Calculated properties

Task: estimate the HSE06 on r2SCAN geometries result for a Zn atom (neighbours O at 1.92, 1.99 and 2.14 Å; H at 1.66 Å; nearest metal Ga at 2.94 Å; 1.66 Å from the defect) at an O vacancy holding two H (charge 0; as two H on metals; the missing O was bonded to 3 In and 1 Zn; nearest metals Zn at 1.9 Å, In at 2.2 Å, In at 2.2 Å, In at 2.3 Å and Ga at 3.1 Å) in amorphous InGaZnO4 generated with a cooling rate of 3 K/ps (remark: such values missed their lab check; a learned potential made the glass).
Answer: QCC C_Q for Zn-67 19.3 MHz and electric-field-gradient (EFG) asymmetry η 0.27